{"formula": "3C-SiC", "sg": "F-43m", "case": "interstitial Au", "xc": "r2SCAN with HSE06 band edges", "remark": "a lower state may be missing; spin-orbit coupling matters here, and is left out; less sure for a partly filled d or f shell; the guest may have taken a host atom's site", "transition level ε(2+/1+) measured from the VBM [eV]": 0.80, "transition level ε(2+/1+) measured down from the CBM [eV]": 1.43}
{"formula": "m-hafnia", "case": "H_i-Y_Hf complex, most stable geometry for each charge state", "xc": "HSE06 hybrid DFT", "remark": "not checked against measurements", "transition level ε(1+/0) measured from the VBM [eV]": 0.29, "pressure derivative of the (+1/0) level position above the valence-band maximum [meV/GPa]": -2, "linear pressure coefficient of E_CBM − ε(+1/0) [meV/GPa]": 3}